DFT results

compound & space group & case & theory & result \\
\hline
Cd2Zn4S2TeSe3 & Cm & +2% uniaxial strain along [001] & r²SCANh & calculated band gap 1.7 eV \\
CoRuSi & No. 129 & - & r2SCAN & density of states within about 0.2 eV of the Fermi level 0.728 states/eV per atom; spin polarisation near the Fermi level 0.83 %; largest spin moment on one atom 0.973 μB \\
AgGdMg$_{2}$ & No. 139 & - & PBEsol+U & volume 21 Å³/atom \\
Zr3SiP & Cmcm & - & HSE06 & volume 20 Å³/atom \\